{"formula": "TiAl3", "sg": "I4/mmm", "case": "Ag impurity, rich limits set by the pure elements or spontaneous vacancies, ignoring other compounds", "xc": "PBEsol on r2SCAN geometries", "remark": "the same calculation in r2SCAN missed its lab check; this route is in doubt", "Ti-rich equilibrium activation enthalpy of diffusion via V_Al, with its most stable site as the zero of energy [eV]": 2.87, "Q (V_Al mechanism, equilibrium, Al-rich, from the most stable site) [eV]": 3.96}
{"formula": "NiAl", "sg": "Pm-3m", "case": "Fe impurity, rich limits set by the pure elements or spontaneous vacancies, ignoring other compounds", "xc": "r²SCAN", "remark": "this method missed its lab check", "Ni-rich equilibrium activation enthalpy of diffusion via V_Al, with its most stable site as the zero of energy [eV]": 3.15, "Q (V_Al mechanism, equilibrium, Al-rich, from the most stable site) [eV]": 5.48}
{"formula": "CuAl2", "sg": "I4/mcm", "case": "dissolved Ag, rich limits set by the pure elements or spontaneous vacancies, ignoring other compounds", "xc": "PBEsol on r2SCAN geometries", "remark": "the same calculation in r2SCAN missed its lab check", "Cu-rich equilibrium activation enthalpy of diffusion via V_Al, with its most stable site as the zero of energy [eV]": 1.72, "Q (V_Al mechanism, equilibrium, Al-rich, from the most stable site) [eV]": 2.32}
{"formula": "Al3Sc", "sg": "Pm-3m", "case": "Nb impurity, rich limits set by the pure elements or spontaneous vacancies, ignoring other compounds", "xc": "PBEsol on r2SCAN geometries", "remark": "the same calculation in r2SCAN missed its lab check; this route is in doubt", "Q (V_Al mechanism, equilibrium, Al-rich, from the most stable site) [eV]": 4.96, "Sc-rich equilibrium activation enthalpy of diffusion via V_Al, with its most stable site as the zero of energy [eV]": 2.12}